Calculated properties

We ran r²SCAN's bands fitted to HSE06's (with spin-orbit coupling) on Cu2In2SiS6 (Cc) and found that its band gap of the bands used, in HSE06 with spin-orbit coupling is 1.69 eV.

When rock-salt magnesium monosulfide (#225) is calculated with r²SCAN's bands fitted to HSE06's (with spin-orbit coupling), the band gap of the bands used, in HSE06 with spin-orbit coupling is 3.78 eV.